At the RPBE ΔSCF on r²SCAN+rVV10 geometries level, a surface Co atom (bonded to 9 Co, and to Al of the adsorbate; level with the adsorbate-free surface's top heavy atom; one of 3 alike) beside reacted AlMe3 (split into CH3Al (on Co) and 2 × CH3 (on Co)) on clean Co(0001) (coverage = 1.19/nm2) (remark: its lab check passed, but had no case like this; other products may be lower; about the mean of a spin-split line) shows a Co 2p3/2 relative binding energy (substrate line set to zero) of -0.13 eV.
At the r²SCAN ΔSCF on r²SCAN+rVV10 geometries level, a surface Co atom (bonded to 7 Si, and to Mo of the adsorbate; 0.2 Å below the adsorbate-free surface's top heavy atom) beside reacted MoF6 (split into F4Mo (on Co and Si) and 2 × F (on Si)) on CoSi<sub>2</sub>(111) (bare, Si-Co-Si termination) (coverage = 0.91/nm2) (remark: its lab check passed, but had no case like this; other products may be lower) shows a Co 2p3/2 relative binding energy (substrate line set to zero) of 0.57 eV, a Co 2p3/2 initial-state shift vs. the substrate line of 0.80 eV and a relaxation contribution to the Co 2p3/2 chemical shift with respect to the substrate peak of -0.23 eV.